| formula | space group | theory | bulk modulus [GPa] |
|---|---|---|---|
| Ba2SSe | Pmmn | r²SCAN+rVV10 | 44 |
| CaMg6NiO8 | P4/mmm | r²SCAN+U | 160 |
| S8Ta5 | P63/mmc | r²SCAN | 104 |
| CuGeNd3Se7 | P63 | r²SCAN+rVV10 | 62 |
| CoK2S2 | Ibam | r²SCAN+rVV10 | 32 |
| AgAl4InSe8 | C2 | r²SCAN+rVV10 | 41 |
| Cu4P3Se4 | P-1 | r²SCAN | 41 |
| PdPtTi2Zn4 | P-4m2 | r²SCAN | 151 |
| Co2IrSc5 | I4/mcm | r²SCAN | 98 |
| BaGe4LaNi2 | Amm2 | r²SCAN | 82 |
| B4Ho2NiO10 | P21/c | r²SCAN+U | 215 |
| AgF6GaZn | P-31c | r²SCAN | 57 |
| Mn4Pd3Rh | Pmmm | r²SCAN | 147 |
| Ag6Ga8In | R-3 | r²SCAN | 72 |
| Ru3Sb2Sc3Si | P-62m | r²SCAN | 143 |
| Au2MgPt | P4/mmm | r²SCAN | 156 |